DFT results

Calculations on ordered Mg0.25Cd0.75Te0.25Se0.75 (Cm, #8) with r2SCAN yield a hole effective mass (harmonic mean over directions) of 0.378 m0. Calculations on PbTaNbV2O11 (R3m) (+2% biaxial strain in the (0001) plane, other dimensions held) with r2SCAN (remark: doubtful) yield a hole effective mass (harmonic mean over directions) of 2.167 m0. With HSE06, we obtain for bismuth tungsten oxide (Aea2, #41) ((100) biaxial strain, ε = +2%) (remark: doubtful) a hole effective mass (harmonic mean over directions) of 2.585 m0. With vdW-DF2, we obtain for KPH (P1, #1) (+3% uniaxial deformation along [100], cell otherwise fixed) (remark: doubtful) a hole effective mass (harmonic mean over directions) of 2.194 m0. With r²SCAN+D4, we obtain for Al6Se5S (P3m1, #156) (at 1 gigapascals) a hole effective mass (harmonic mean over directions) of 0.479 m0. With MS0, we obtain for Cu2BeI4 (I-42m, #121) a hole effective mass (harmonic mean over directions) of 0.708 m0. With r²SCAN+rVV10, we obtain for Sn4PdNiOs2Ta4 (I-4, #82) ((001) biaxial strain, ε = -1.5%) (remark: doubtful) a hole effective mass (harmonic mean over directions) of 6.020 m0. With rVV10, we obtain for C6H8As2 (P2_1/c, #14) a hole effective mass (harmonic mean over directions) of 0.445 m0.